Calculated properties

crystal; case; method; remark; result
H_O (one H on an O site) in amorphous In-Ga-Zn oxide with In:Ga:Zn = 5:1:6; q = +1, d(H–In) = 1.96 Å, 2.01 Å, d_min(H···O) = 2.71 Å; r²SCAN; "a learned potential made the glass; this method's wavenumbers just missed their lab check"; "ω_max of H (harmonic) 1193 cm⁻¹; q_Bader(H) -0.46 e"
ion-pair production in the gas phase (e + InF(NH2)2 → InF(NH2)⁺ + NH2⁻ + e); -; ωB97M-V//ωB97X-D3(BJ); not checked against measurements; reaction threshold energy from thermochemistry at 0 K 10.06 eV